Formula  Symmetry  Case  Functional  Remark  Result
Al3CoRh4  P3m1, trigonal  -  GGA-PBE  -  density of states within about 0.2 eV of the Fermi level 0.663 states/eV per atom; spin polarisation near the Fermi level -12.30 %; largest spin moment on one atom 1.222 μB
Cr2TiHfN4  P2/m, monoclinic  -  r²SCAN  doubtful  density of states within about 0.2 eV of the Fermi level 0.223 states/eV per atom; spin polarisation near the Fermi level -76.23 %; largest spin moment on one atom 2.520 μB
SiO2  C2221  -4.5% biaxial strain in the (100) plane  GLLB-SC  doubtful  hole mass (harmonic mean over directions) 2.459 m_e
ZrPbO3  P4mm, tetragonal  -  GGA-PBE  -  energy of formation -2.61 eV/atom
CuF2  -  2D slab, on the lattice of AgF2  r²SCAN  -  ionization energy 7.87 eV
Ta5CB4  R-3m, rhombohedral  at 3 GPa  GGA-PBE  -  theoretical band gap 0.00 eV
SnZnO3  R32, rhombohedral  -  LDA  -  elastic constant C13 126.3 GPa; elastic constant C33 254.2 GPa; elastic constant C44 59.84 GPa; Poisson's ratio (Hill average) 0.349; longitudinal speed of sound in a polycrystal 6.263 km/s; transverse speed of sound in a polycrystal 3.017 km/s
Mo3Ta  Cmmm, orthorhombic  -  LDA  -  volume 15.5 Å³/atom